When the mean spectrum of 64 random O atoms in amorphous InGaZnO4 (cooled at 3 K/ps) (defect-free, 1 eV broadening, energy scale calibrated to ZnO's measured peak) is calculated with LAK with a full core hole on r2SCAN geometries (remark: not checked against measurements; a learned potential made the glass), the absorption cross-section at the only O K-edge peak is 0.95 Mb.
We ran r2SCAN with half a core hole on an O atom (neighbours Zn at 2.17 Å (which has 5 O), In at 2.27 Å (5 O), In at 2.28 Å (5 O), In at 2.30 Å (5 O), In at 2.31 Å (6 O); 2.33 Å from the defect) at an O vacancy (charge 0; the missing O was bonded to 3 In; nearest metals In at 1.7 Å, In at 2.3 Å, In at 2.5 Å, In at 3.0 Å and In at 3.2 Å) in amorphous In-Zn oxide (In:Zn = 2:1) (1 eV broadening, energy scale calibrated to ZnO's measured peak) (remark: not checked against measurements; a learned potential made the glass; the structure isn't a minimum in HSE06) and found that its cross section at the 1st of 2 maxima in the O K-edge NEXAFS spectrum is 1.00 Mb and its O K-edge absorption cross section at the 2nd of 2 peaks is 0.91 Mb.
We ran LAK with a full core hole on r2SCAN geometries on an O atom (neighbours Zn at 1.92 Å (which has 4 O), Zn at 1.92 Å (4 O), Zn at 2.01 Å (4 O), Zn at 2.20 Å (4 O)) in amorphous In-Zn oxide (In:Zn = 1:2) (defect-free, quenched sample 3, 1 eV broadening, energy scale calibrated to ZnO's measured peak) (remark: not checked against measurements; a learned potential made the glass) and found that its absorption cross-section at the only O K-edge peak is 1.27 Mb.
We ran r2SCAN with half a core hole on an O atom (neighbours Zn at 1.93 Å (which has 4 O), In at 2.06 Å (5 O), In at 2.19 Å (6 O), In at 2.52 Å (5 O)) in amorphous InZnO_x (In/Zn = 1/1) (no defects, quench no. 6, restructured to lower energy, spectral broadening 1 eV, energy calibration based on the experimental peak position of ZnO) (remark: not checked against measurements; a learned potential made the glass) and found that its cross section at the 1st of 3 maxima in the O K-edge NEXAFS spectrum is 0.97 Mb, its O K-edge absorption cross section at the 2nd of 3 peaks is 0.73 Mb and its O K-edge XANES peak cross-section (peak 3 of 3) is 0.41 Mb.
We ran r2SCAN with half a core hole on the mean spectrum of 8 random O atoms in amorphous 2:1:3 indium-gallium-zinc oxide (no defects, quench #5, broadening = 1 eV, energy calibrated to expt. ZnO peak) (remark: not checked against measurements; a learned potential made the glass) and found that its cross section at the 1st of 2 maxima in the O K-edge NEXAFS spectrum is 0.95 Mb and its O K-edge absorption cross section at the 2nd of 2 peaks is 1.00 Mb.
When an O atom (neighbours In at 2.15 Å (which has 6 O), In at 2.19 Å (6 O), In at 2.24 Å (6 O), In at 2.56 Å (6 O)) in amorphous 3:2:1 indium-gallium-zinc oxide (no defects, quench #3, broadening = 1 eV, energy calibrated to expt. ZnO peak) is calculated with r2SCAN with half a core hole (remark: not checked against measurements; a learned potential made the glass), the cross section at the 1st of 3 maxima in the O K-edge NEXAFS spectrum is 0.99 Mb, the O K-edge absorption cross section at the 2nd of 3 peaks is 1.11 Mb and the O K-edge XANES peak cross-section (peak 3 of 3) is 0.48 Mb.
When an O atom (neighbours Ga at 1.93 Å (which has 5 O), Ga at 1.95 Å (4 O), Zn at 1.98 Å (4 O), Zn at 2.16 Å (5 O)) in amorphous 1:2:1 indium-gallium-zinc oxide (no defects, quench #5, broadening = 1 eV, energy calibrated to expt. ZnO peak) is calculated with r2SCAN with a full core hole (remark: not checked against measurements; a learned potential made the glass), the cross section at the 1st of 2 maxima in the O K-edge NEXAFS spectrum is 1.28 Mb and the O K-edge absorption cross section at the 2nd of 2 peaks is 0.91 Mb.
We ran LAK with a full core hole on r2SCAN geometries on an O atom (neighbours Ga at 1.86 Å (which has 4 O), Ga at 1.90 Å (5 O), Ga at 1.90 Å (5 O)) in amorphous InGaO_x (In/Ga = 1/5) (no defects, quench #6, broadening = 1 eV, energy calibrated to expt. ZnO peak) (remark: not checked against measurements; a learned potential made the glass) and found that its absorption cross-section at the only O K-edge peak is 1.34 Mb.